monoclinic PtVTe4 (space group P2/m), -3% biaxial strain in the (001) plane by PBE+D3(BJ) → longest distance from Te to its first shell of neighbours 2.741 Å, strain normal to the (001) plane 3.310 %